DFT results

According to r2SCAN+rVV10, C15H16AgN3O3S (P-1, triclinic) has a hydrostatic pressure coefficient of the energy gap of -169 meV/GPa, a calculated band-gap deformation potential dE_g/d ln V of 2.23 eV, a calculated slope of the minimum direct gap vs. ln(V/V0) of 2.20 eV and a bulk modulus B of 13.2 GPa.